GdMgAg2 (space group #225) by DFT (r2SCAN) => Gd 5d electron count per atom (filled states) 2.7, EF-referenced center of mass of the occupied Gd 5d partial DOS -1.92 eV, Gd 4f electron count per atom (filled states) 7.0, EF-referenced center of mass of the occupied Gd 4f partial DOS -5.64 eV, Ag 4d electron count per atom (filled states) 9.8, EF-referenced center of mass of the occupied Ag 4d partial DOS -5.11 eV
BaCu5GaP2 (space group #123) by DFT (r2SCAN) => interband contribution to ε2 at 3 eV 9.5, interband contribution to ε2 at 5 eV 8.0
Hf5In3B (space group #193) by DFT (r2SCAN) => bandwidth of hyperbolic dispersion 0.00 eV, absorptive part ε2 of the interband dielectric function averaged from 800 to 2500 nm 33
Ac3AlVS7 (space group #173) by DFT (r2SCAN) => volume 25 Å³/atom